GGA-PBEsol gives a (001)-oriented SrPtIn2 surface (space group Cmcm, No. 63) (thickness t = 11.8 Å) an E_surf of 1.0 J/m². GGA-PBE gives a (111)-oriented L12 AlFe3 surface (thickness t = 8.3 Å) (remark: doubtful: it includes the strain energy of another functional's geometry) an E_surf of 2.1 J/m². GGA-PBE gives a (111)-oriented Ba2Si surface (space group Fm-3m, No. 225) (thickness t = 18.5 Å) (remark: doubtful: it includes the strain energy of another functional's geometry) an E_surf of 0.3 J/m². PET-MAD-S 1.6 (machine-learned potential) gives a (100)-oriented PtPdGeSi surface (space group Pmn21, No. 31) (thickness t = 3.6 Å) an E_surf of 1.1 J/m². PW91 predicts that a (001)-oriented Ta2WSi6 surface (space group C222, No. 21) (thickness t = 19.6 Å) (remark: doubtful: it includes the strain energy of another functional's geometry) has an E_surf of 2.1 J/m². PW91 gives a (100)-oriented Ga5P4As surface (space group Imm2, No. 44) (thickness t = 3.9 Å) (remark: doubtful: it includes the strain energy of another functional's geometry) an E_surf of 0.6 J/m². PET-OMAD-S (machine-learned potential) gives a (10-10)-oriented HgZnSe2 surface (space group P63mc, No. 186) (thickness t = 7.3 Å) an E_surf of 0.3 J/m². DFT-LDA gives a (11-20)-oriented GaAlInN3 surface (space group P3m1, No. 156) (thickness t = 9.1 Å) (remark: doubtful: it includes the strain energy of another functional's geometry) an E_surf of 1.7 J/m². DFT-LDA gives the (110) surface of Al2MnCu (space group P4/mmm) (7.9 Å film) (remark: doubtful: it includes the strain energy of another functional's geometry) an E_surf of 1.8 J/m². WC predicts that the (10-10) surface of HfZr2N3 (space group P-3m1) (5.6 Å film) (remark: doubtful: it includes the strain energy of another functional's geometry) has an E_surf of 2.9 J/m². GGA-PBEsol gives the (010) surface of TiNbO4 (space group Cmmm) (6.8 Å film) an E_surf of 0.6 J/m². MACE-MPA-0 (machine-learned potential) predicts that a (11-20)-oriented MgZn2O3 surface (space group P3m1, No. 156) (thickness t = 4.8 Å) has an E_surf of 1.1 J/m².